DFT results

- Ti5Sb3Se (space group #193): r2SCAN meta-GGA saturation magnetization 0.025 T, spin polarization P at the Fermi energy -10 %
- Fe6CoGe (space group P4/mmm): r2SCAN meta-GGA saturation magnetization 2.18 T, spin polarization P at the Fermi energy -43 %
- IrY10Sb5 (space group #26): r2SCAN+rVV10 saturation magnetization 0.061 T, spin polarization P at the Fermi energy -2 %
- La7BCl12 (space group #148): r2SCAN+rVV10 saturation magnetization 0.038 T, spin polarization P at the Fermi energy 63 %
- MnTl3Sb2Se6 (space group #12): r2SCAN+rVV10 saturation magnetization 0.15 T, spin polarization P at the Fermi energy 83 %
- Ir2RhCo2 (space group #164): r2SCAN meta-GGA saturation magnetization 0.71 T, spin polarization P at the Fermi energy 1 %
- YbK3At6 (space group #5): r2SCAN+rVV10 saturation magnetization 0.021 T, spin polarization P at the Fermi energy -37 %
- CuCo2Hf3 (space group #65): r2SCAN meta-GGA saturation magnetization 0.15 T, spin polarization P at the Fermi energy 19 %
- HgEuKSb (space group #216): r2SCAN+rVV10 saturation magnetization 0.66 T
- RuYbGe (space group #129): r2SCAN meta-GGA saturation magnetization 0.039 T, spin polarization P at the Fermi energy -66 %
- ZnFe3Ti2 (space group #194): r2SCAN meta-GGA saturation magnetization 0.49 T, spin polarization P at the Fermi energy -21 %
- Cs2Am3O6 (space group C2/m): r2SCAN meta-GGA saturation magnetization 0.86 T, spin polarization P at the Fermi energy 100 %
- K2CaCu6O18As4 (space group #5): r2SCAN+U saturation magnetization 0.055 T
- UCrSe3 (space group #62): r2SCAN meta-GGA saturation magnetization 0.62 T, spin polarization P at the Fermi energy 100 %
- MnNiIr2 (space group P4/mmm): r2SCAN meta-GGA saturation magnetization 0.71 T, spin polarization P at the Fermi energy 40 %
- In3Ca8 (space group #2): r2SCAN meta-GGA saturation magnetization 0.020 T, spin polarization P at the Fermi energy 42 %
- Rb2LiTiF6 (space group Immm): r2SCAN+U saturation magnetization 0.083 T
- PtPd2Ni (space group #12): r2SCAN meta-GGA saturation magnetization 0.42 T, spin polarization P at the Fermi energy -54 %
- In3TiBr6 (space group P21/c): r2SCAN+U+rVV10 saturation magnetization 0.037 T
- ScHf2Co3 (space group P-3m1): r2SCAN meta-GGA saturation magnetization 0.26 T, spin polarization P at the Fermi energy 69 %
- Sr3Zn2 (space group R-3c): r2SCAN meta-GGA saturation magnetization 0.017 T, spin polarization P at the Fermi energy -3 %
- Zn22Mn3 (space group #12): r2SCAN meta-GGA saturation magnetization 0.12 T, spin polarization P at the Fermi energy -5 %
- Ca2ZnPtO6 (space group P21/c): r2SCAN meta-GGA saturation magnetization 0.20 T, spin polarization P at the Fermi energy -88 %
- NiTe4O12 (space group P1): r2SCAN+U saturation magnetization 0.11 T